Computed values

Compound & Space group & Theory & Remark & Energy of mixing from InGaAlBAs4 and InGaAlBN4 in the I-4 structure [meV/atom] \\
\hline
Al1 As2 B1 Ga1 In1 N2 & P1 & HISS & doubtful: the cell and its end members may not have kept one structure & 171.9 \\